Calculated properties

[PET-OMat-S (machine-learned potential)] hcp lead: energy relative to fcc = 8.99 meV/atom